Formula; Symmetry; Functional; DMC correction to E_coh [eV/atom]
beryllium diboride; F-43m, no. 216; diffusion Monte Carlo on cohesion (with LDA's fixed nodes, against r2SCAN); -0.30